Calculated properties

bare Si(100), with buckled dimers (p(2×2)), etch step CH2F2(g) → CH2F (on 1 Si) + F (on 1 Si) (CH2F2 breaking its C-F bond), 1.18 nm² cell by r2SCAN+rVV10 -> zero-point energy correction to the barrier relative to the adsorbed reactant -0.05 eV, change in zero-point energy from the separated reactants to the transition state -0.03 eV, zero-point contribution to the adsorption energy of the reactant 0.02 eV, ΔZPE of reaction, from isolated reactants to product -0.01 eV
OH-covered a-InGaZnO4 with 6.9 OH nm⁻², reaction O-ZrCl3* + H2O → O-ZrCl2(OH)* + HCl (co-reactant's ligand exchange; following O-H* + ZrCl4 → O-ZrCl3* + HCl; the grafted Zr is bonded to one O and one OH of the surface), 1.16 nm² cell by r2SCAN+rVV10 (remark: one patch of a glass that a learned potential made; other bonds change too; the reference surface relaxed to a lower form) -> ZPE correction to the activation barrier, relative to the adsorbed state -0.13 eV, ZPE correction to the apparent activation barrier, measured from the separated reactants -0.03 eV, zero-point vibrational energy (ZPVE) correction to the reaction energy between separated reactants and separated products -0.08 eV
uncovered amorphous HfO2 surface, ligand transfer O* + NbF5 → O-NbF4* + F*, which hands F to a top Hf atom (originally bonded to 5 O), 1.19 nm² cell by r2SCAN+rVV10 (remark: a ligand has nearly transferred in the adsorbed state; one patch of a glass that a learned potential made) -> ZPE correction to the activation energy from the adsorbed state -0.03 eV, zero-point energy contribution to the adsorption energy prior to reaction 0.06 eV
H-covered Ge(001)-2×1, with its top layer of Si, reaction H* + H* → H2(g) (recombinative desorption) at the two atoms of one dimer (Si-H and Si-H), 2.56 nm² cell by r2SCAN+rVV10 -> zero-point correction to the activation barrier -0.10 eV, zero-point vibrational energy (ZPVE) correction to the reaction energy for forming the separated products -0.15 eV
NiAl(110) surface carrying 4.3 Cl atoms per nm² on its terrace, etch step *AlCl2 + *Cl → AlCl3(g) (the Al is an adatom, and takes Cl from the terrace), 0.92 nm² cell by r2SCAN+rVV10 -> zero-point correction to the activation barrier -0.01 eV, zero-point energy correction to the reaction energy, products separated -0.02 eV
α-cristobalite SiO2(101) surface with 4.9 single silanols/nm², etch step (*CH2)SiF2(CH3) + HF(g) → *CH3 + SiF3(CH3)(g) (HF breaking the last Si-C back bond), 1.63 nm² cell by r2SCAN+rVV10 -> zero-point energy correction to the barrier relative to the adsorbed reactant -0.10 eV, change in zero-point energy from the separated reactants to the transition state -0.02 eV, zero-point contribution to the adsorption energy of the reactant 0.08 eV, zero-point contribution to ΔE_rxn from separated reactants to separated products 0.08 eV
fluorinated β-Ga2O3(010) with 11.6 F/nm², ligand transfer F* + Al(CH3)3 → CH3* + AlF(CH3)2, which hands CH3 to a top Ga atom (originally bonded to 3 F and 2 O), 1.37 nm² cell by r2SCAN+rVV10 (remark: a ligand has nearly transferred in the adsorbed state; the saddle may be that of another motion; the surface is metastable, as it has a lower form) -> ZPE correction to the activation energy from the adsorbed state 0.04 eV
Cl-covered Mo(110) (3.6 Cl atoms per nm² on the terrace), etch step *MoO2 + *Cl → MoO2Cl(g) (the Mo is an adatom, and takes Cl from the terrace), 1.12 nm² cell by r2SCAN+rVV10 -> zero-point correction to the activation barrier -0.01 eV